formula	system	theory	shortest bond from adsorbate C to surface Cu [Å]
Ru(C5H5)2 adsorbed on the clean Cu(111) surface	molecular adsorption, coverage 1.14 nm⁻²	r2SCAN+rVV10	2.77